Calculated properties

HSE06 predicts that BaCu3O4 (Cmmm, No. 65) has a HSE06 Young's modulus of 111 GPa, a shear modulus (HSE06) of 43 GPa and a bulk modulus of 87 GPa.
r2SCAN gives MgZn2Se3 (Cc, No. 9) a shear modulus of elasticity of 25 GPa and an E-modulus of 65 GPa.
r2SCAN gives Co10Ni2Pd4N3 (I4/mmm, No. 139) a ΔEf of 0.02 eV atom⁻¹.
r2SCAN+U predicts that Ru2VO4F2 (Pnnm, No. 58) has a ρ of 5.94 g/cm³, a decomposition energy (negative if stable) of 79 meV/atom and a DOS at the Fermi level of 0.29 per eV per atom.